Relaxed structures from a DFT study of one Ca atom on free-standing monolayer 1T-HfS2 with one S vacancy in the upper face

They can include metastable forms and reference structures, such as a clean host or a free molecule. Learned potentials proposed many of the starting structures, and made any amorphous part.

A slab (CaHf16S31), relaxed in r2SCAN+rVV10:
48
Lattice="14.5334 0 0 -7.2667 12.5863 0 0 0 17" pbc="T T F"
S -0.051 2.132 6.517
S -5.393 11.504 6.453
S 5.394 11.564 6.518
S 3.769 2.17 6.596
S 7.272 8.236 6.596
S 10.805 2.152 6.681
S -1.869 5.24 6.72
S 1.849 5.237 6.697
S -3.649 8.341 6.671
S -0.001 8.391 6.707
S 3.655 8.366 6.698
S -1.782 11.575 6.67
S 1.794 11.584 6.72
S 7.289 2.131 6.768
S 5.469 5.233 6.793
S 9.065 5.208 6.768
Hf 1.868 1.11 7.677
Hf 7.239 10.413 7.678
Hf 12.614 1.108 7.888
Hf -3.599 10.468 7.997
Hf -0.008 4.229 8.085
Hf -1.82 7.344 8.138
Hf 1.811 7.344 8.132
Hf -0.004 10.489 8.138
Hf 3.6 10.477 8.085
Hf 5.485 1.076 8.158
Hf 9.046 1.052 8.227
Hf 3.643 4.205 8.191
Hf 10.878 4.226 8.227
Hf 5.446 7.328 8.191
Hf 9.078 7.297 8.158
Hf 7.266 4.195 8.289
S 1.742 2.957 9.44
S 5.576 9.597 9.44
S 3.457 0.015 9.467
S 11.036 0.005 9.52
S 12.78 3.026 9.52
S -1.873 9.472 9.544
S 8.982 9.585 9.468
S -3.626 6.325 9.634
S -0.002 6.264 9.577
S 3.621 6.3 9.623
S 1.841 9.455 9.577
S -0.023 12.564 9.634
S 5.4 3.118 9.668
S 9.099 3.137 9.685
S 7.266 6.349 9.668
Ca -6.196 11.969 10.547

A slab (CaHf16S31), relaxed in r2SCAN+rVV10:
48
Lattice="14.5334 0 0 -7.2667 12.5863 0 0 0 17" pbc="T T F"
S -5.357 11.573 6.466
S 5.353 11.574 6.469
S -0.003 2.144 6.594
S 7.265 8.179 6.552
S 3.735 2.155 6.712
S 10.795 2.155 6.712
S -3.645 8.365 6.729
S 3.642 8.367 6.733
S -1.777 11.611 6.747
S 1.776 11.61 6.746
S -1.859 5.247 6.754
S 1.856 5.247 6.756
S 5.469 5.199 6.812
S 9.062 5.197 6.812
S -0.001 8.41 6.751
S 7.265 2.116 6.887
Hf 7.264 10.403 7.506
Hf 1.872 1.099 7.876
Hf 12.656 1.099 7.876
Hf -0.003 4.218 8.143
Hf -3.588 10.488 8.059
Hf 3.583 10.488 8.063
Hf -1.817 7.34 8.18
Hf 1.812 7.34 8.181
Hf 5.451 7.3 8.168
Hf 9.079 7.299 8.166
Hf -0.002 10.48 8.211
Hf 5.463 1.053 8.289
Hf 9.067 1.053 8.29
Hf 3.637 4.212 8.265
Hf 10.892 4.211 8.265
Hf 7.265 4.191 8.354
S 5.615 9.625 9.416
S 8.917 9.621 9.413
S 1.749 3.006 9.549
S 12.78 3.006 9.549
S -3.836 12.562 9.542
S 3.829 12.564 9.543
S -0.003 6.274 9.613
S -1.88 9.463 9.609
S 1.874 9.463 9.609
S 5.414 3.131 9.749
S -3.646 6.327 9.664
S 3.641 6.328 9.665
S 7.265 6.366 9.674
S -0.004 12.556 9.719
S 9.114 3.131 9.752
Ca 7.275 11.535 10.534

A slab (CaHf16S31), relaxed in r2SCAN+rVV10:
48
Lattice="14.5334 0 0 -7.2667 12.5863 0 0 0 17" pbc="T T F"
S 10.764 2.177 6.226
S 3.77 2.19 6.253
S 7.255 8.226 6.252
S -0.016 2.039 6.422
S 7.247 2.135 6.373
S 9.041 5.243 6.373
S -1.812 5.255 6.369
S 1.846 5.268 6.388
S 5.439 5.251 6.403
S -3.634 8.374 6.395
S 0.008 8.386 6.401
S 3.628 8.353 6.388
S -1.802 11.546 6.395
S 1.81 11.528 6.369
S -5.519 11.577 6.408
S 5.492 11.58 6.421
Hf 12.465 1.194 7.533
Hf 2.081 1.197 7.564
Hf 7.27 10.186 7.564
Hf 8.988 1.034 7.77
Hf 0.046 4.256 7.786
Hf 10.865 4.285 7.77
Hf -1.81 7.346 7.833
Hf 3.604 10.418 7.785
Hf -3.621 10.482 7.807
Hf 0 10.48 7.834
Hf 5.527 1.054 7.859
Hf 7.219 4.223 7.853
Hf 3.662 4.256 7.891
Hf 5.412 7.286 7.891
Hf 9.118 7.273 7.859
Hf 1.801 7.351 7.855
S 3.561 0.042 9.197
S -1.783 3.092 9.24
S 1.798 3.059 9.199
S 5.516 9.5 9.199
S 9.011 9.481 9.197
S 3.698 12.584 9.24
S 7.289 0.005 9.33
S 5.454 3.143 9.314
S 9.058 3.161 9.312
S -0.012 6.267 9.299
S 7.272 6.291 9.314
S 10.907 6.272 9.33
S -1.843 9.455 9.28
S 1.834 9.463 9.298
S 3.629 6.295 9.367
Ca 10.897 2.099 10.774

A slab (CaHf16S31), relaxed in r2SCAN+rVV10:
48
Lattice="14.5334 0 0 -7.2667 12.5863 0 0 0 17" pbc="T T F"
S -0.003 2.142 6.453
S -5.449 11.456 6.517
S 5.446 11.458 6.521
S 3.763 2.16 6.593
S 10.768 2.162 6.599
S -1.873 5.234 6.673
S 1.866 5.233 6.667
S -3.666 8.326 6.723
S 3.661 8.328 6.72
S 7.267 8.264 6.687
S -0.004 8.37 6.706
S -1.808 11.548 6.695
S 1.802 11.548 6.694
S 7.266 2.104 6.792
S 5.491 5.229 6.768
S 9.042 5.228 6.773
Hf 1.894 1.043 7.676
Hf 12.634 1.044 7.682
Hf 7.263 10.354 7.894
Hf -0.002 4.217 7.993
Hf -1.818 7.32 8.14
Hf 1.813 7.321 8.136
Hf -3.611 10.447 8.084
Hf 3.604 10.447 8.085
Hf -0.003 10.464 8.131
Hf 5.463 1.033 8.185
Hf 9.066 1.03 8.189
Hf 3.675 4.196 8.153
Hf 10.855 4.195 8.162
Hf 5.432 7.292 8.23
Hf 9.095 7.291 8.235
Hf 7.265 4.176 8.293
S 3.432 0.012 9.438
S 11.094 0.011 9.442
S 1.74 2.967 9.464
S 12.796 2.964 9.469
S -0.001 6.207 9.542
S 5.518 9.536 9.524
S 9.012 9.536 9.525
S -3.603 6.264 9.638
S 3.598 6.263 9.631
S -1.845 9.433 9.578
S 1.84 9.431 9.577
S -0.005 12.553 9.621
S 5.397 3.099 9.666
S 9.129 3.097 9.67
S 7.262 6.293 9.689
Ca 0.008 1.213 10.548

A slab (CaHf16S31), relaxed in r2SCAN+rVV10:
48
Lattice="14.5334 0 0 -7.2667 12.5863 0 0 0 17" pbc="T T F"
Ca 7.265 10.46 6.193
S -0.002 2.044 7.816
S 3.694 2.113 7.761
S 10.834 2.114 7.76
S -1.842 5.238 7.807
S 1.837 5.238 7.806
S -0.002 8.383 7.806
S -1.83 11.538 7.846
S 1.825 11.539 7.847
S 7.264 2.114 7.877
S 5.467 5.265 7.885
S 9.062 5.266 7.884
S -3.673 8.388 7.855
S 3.669 8.388 7.854
S 7.265 8.421 7.87
S -5.501 11.507 7.854
S 5.498 11.507 7.854
Hf 1.95 1.16 9.136
Hf 12.579 1.161 9.134
Hf -0.003 4.207 9.229
Hf -1.808 7.325 9.247
Hf 1.804 7.326 9.247
Hf 5.475 1.058 9.322
Hf 9.055 1.059 9.322
Hf 3.647 4.231 9.305
Hf 10.882 4.231 9.305
Hf -3.577 10.464 9.326
Hf -0.002 10.488 9.252
Hf 3.572 10.464 9.324
Hf 7.265 4.206 9.351
Hf 5.393 7.301 9.382
Hf 9.137 7.3 9.383
Hf 7.266 10.366 9.467
S 3.549 0.026 10.69
S 10.98 0.025 10.688
S -1.791 3.1 10.676
S 1.787 3.1 10.675
S -0.002 6.277 10.689
S -1.797 9.428 10.723
S 1.793 9.428 10.725
S 5.429 3.151 10.761
S 9.1 3.15 10.76
S -3.589 6.3 10.784
S 3.586 6.3 10.784
S 7.264 6.32 10.779
S -5.42 9.488 10.807
S 5.416 9.487 10.804
S -0.002 12.573 10.751

A slab (CaHf16S31), relaxed in r2SCAN+rVV10:
48
Lattice="14.5334 0 0 -7.2667 12.5863 0 0 0 17" pbc="T T F"
Ca 5.378 9.442 6.239
S 10.764 2.154 7.634
S 3.774 2.185 7.65
S 7.254 8.248 7.652
S -0.011 2.003 7.819
S 7.259 2.111 7.789
S 9.057 5.243 7.758
S -1.833 5.258 7.767
S 1.825 5.263 7.777
S 5.456 5.257 7.809
S -3.648 8.397 7.774
S 0.005 8.386 7.79
S 3.603 8.375 7.794
S -1.819 11.545 7.795
S 1.827 11.524 7.813
S 5.491 11.535 7.793
S -5.55 11.552 7.881
Hf 2.089 1.204 8.973
Hf 12.46 1.24 9.004
Hf 7.322 10.169 9.139
Hf 9.018 1.065 9.241
Hf -0.017 4.207 9.186
Hf 10.844 4.289 9.233
Hf -1.846 7.348 9.217
Hf -3.626 10.473 9.246
Hf -0.023 10.477 9.225
Hf 5.531 1.048 9.277
Hf 7.276 4.21 9.274
Hf 3.662 4.277 9.276
Hf 1.741 7.303 9.282
Hf 5.437 7.264 9.331
Hf 9.13 7.294 9.266
Hf 3.589 10.514 9.324
S 3.565 0.059 10.613
S 10.983 0.058 10.635
S 1.812 3.07 10.585
S 12.703 3.091 10.601
S 9.098 3.148 10.676
S 5.447 3.153 10.7
S -0.032 6.249 10.684
S -3.613 6.291 10.736
S 7.282 6.285 10.719
S -1.824 9.438 10.677
S 1.822 9.432 10.707
S 9.075 9.447 10.697
S 5.496 9.464 10.66
S 0.017 12.576 10.727
S 3.615 6.306 10.761

A slab (CaHf16S31), relaxed in r2SCAN+rVV10:
48
Lattice="14.5334 0 0 -7.2667 12.5863 0 0 0 17" pbc="T T F"
Ca -0.001 0.002 6.236
S 3.762 2.174 7.675
S 10.767 2.174 7.675
S 7.264 8.241 7.675
S -0.002 2.058 7.821
S 7.265 2.122 7.825
S -1.825 5.244 7.797
S 1.82 5.243 7.797
S 5.468 5.234 7.825
S 9.061 5.234 7.826
S -3.64 8.388 7.797
S -0.002 8.392 7.786
S 3.636 8.388 7.797
S -1.817 11.545 7.797
S 1.813 11.544 7.797
S -5.487 11.559 7.821
S 5.484 11.559 7.821
Hf 2.12 1.226 9.065
Hf 12.409 1.227 9.066
Hf 7.264 10.137 9.065
Hf -1.82 7.343 9.223
Hf 1.815 7.343 9.222
Hf -0.002 10.491 9.223
Hf 5.533 1.043 9.289
Hf 8.996 1.043 9.289
Hf 7.265 4.197 9.332
Hf -0.002 4.294 9.274
Hf 3.668 4.274 9.289
Hf 10.861 4.274 9.29
Hf 5.399 7.272 9.289
Hf 9.129 7.273 9.29
Hf -3.551 10.441 9.274
Hf 3.547 10.441 9.274
S 3.565 0.019 10.637
S 10.965 0.018 10.637
S 1.796 3.081 10.637
S 12.733 3.082 10.638
S 5.496 9.489 10.637
S 9.033 9.491 10.637
S 5.436 3.141 10.729
S 9.093 3.141 10.729
S -0.002 6.307 10.707
S 7.264 6.308 10.729
S -1.808 9.434 10.707
S 1.804 9.435 10.706
S -3.613 6.308 10.764
S 3.608 6.307 10.763
S -0.002 12.561 10.763

A slab (CaHf16S31), relaxed in r2SCAN+rVV10:
48
Lattice="14.5334 0 0 -7.2667 12.5863 0 0 0 17" pbc="T T F"
S 11.183 2.456 6.632
S 1.808 11.069 6.584
S 7.363 8.108 6.848
S 5.528 11.381 6.758
S 0.351 2.275 6.89
S 4.062 2.227 7.038
S 3.731 8.183 6.971
S -3.543 8.372 7.021
S -5.419 11.625 6.987
S -1.678 5.284 7.079
S 0.092 8.33 7.068
Hf 9.646 0.741 7.188
S 2.028 5.246 7.155
S 5.648 5.152 7.207
S 9.115 5.165 7.22
S -1.684 11.655 7.153
S 7.612 1.976 7.687
Hf 7.314 10.17 7.987
Hf 2.193 1.27 8.128
Ca 12.925 1.061 8.225
Hf 3.743 10.319 8.166
Hf -3.571 10.472 8.406
Hf 0.159 4.177 8.53
Hf 11.104 4.238 8.528
Hf -1.71 7.336 8.509
Hf 5.52 7.266 8.539
Hf 9.232 7.306 8.516
Hf 0.05 10.378 8.468
Hf 1.918 7.283 8.573
Hf 3.823 4.258 8.694
Hf 5.491 1.004 8.817
Hf 7.369 4.334 8.857
S 10.639 0.041 9.378
S -5.505 9.534 9.739
S 5.606 9.577 9.717
S 1.986 9.513 9.822
Hf 8.66 1.333 9.89
S 1.925 3.013 9.924
S -1.687 3.169 9.913
S -1.786 9.433 9.911
S -3.773 12.569 9.888
S -3.503 6.348 9.974
S 0.109 6.291 9.979
S 3.738 6.363 10.09
S 7.374 6.462 10.093
S 5.56 3.138 10.21
S 9.301 3.581 10.416
S -0.28 12.269 10.396

A slab (CaHf16S31), relaxed in r2SCAN+rVV10:
48
Lattice="14.5334 0 0 -7.2667 12.5863 0 0 0 17" pbc="T T F"
S 1.786 5.184 6.238
S -0.093 2.028 6.341
S 10.86 2.04 6.296
S 3.582 2.059 6.29
S 7.228 2.05 6.323
S -1.876 5.206 6.281
S 5.438 5.243 6.317
S 9.018 5.197 6.262
S -3.692 8.341 6.325
S -0.043 8.337 6.299
S -1.879 11.501 6.272
S 3.593 8.421 6.42
S 7.234 8.399 6.4
S -5.581 11.428 6.365
S 1.839 11.428 6.387
Hf 1.816 0.973 7.671
Hf -0.034 4.226 7.671
Hf 3.664 4.187 7.715
Hf 10.81 4.192 7.735
Hf 1.743 7.214 7.722
Hf -1.872 7.279 7.727
Hf -0.126 10.441 7.723
Hf 5.43 1.012 7.775
Hf 9.034 1.017 7.753
Hf 7.254 4.14 7.781
Hf 9.096 7.196 7.766
Hf 5.421 7.281 7.817
Hf -3.612 10.424 7.758
Hf 12.611 1.325 7.859
Hf 7.479 10.246 7.998
Hf 3.314 10.286 8.029
S 3.688 12.526 9.12
S 1.803 3.111 9.201
S 5.4 3.104 9.208
S 9.052 3.092 9.226
S -0.049 6.233 9.19
S 3.579 6.225 9.223
S 7.24 6.228 9.232
S 10.882 6.245 9.244
S -1.854 9.378 9.211
S 5.416 9.486 9.183
S -0.042 12.533 9.206
S 7.179 12.545 9.203
S -3.691 12.551 9.183
S -1.846 3.243 9.349
S -5.357 9.333 9.365
S 1.63 9.304 9.351
Ca 0.027 2.049 10.762
